Computed values

## ZrTe6Cl6 (Pbcm)
r²SCAN+rVV10 results
energy separation between the two highest valence bands: 0.00 eV

## C6H20Br2N2O2 (P-1)
r²SCAN+rVV10 results
energy separation between the two highest valence bands: 0.08 eV

## UTiO5 (C2/c)
DFT (r2SCAN) results
energy separation between the two highest valence bands: 0.10 eV

## Ca2InSbO6 (C2/m)
DFT (r2SCAN) results
energy separation between the two highest valence bands: 0.10 eV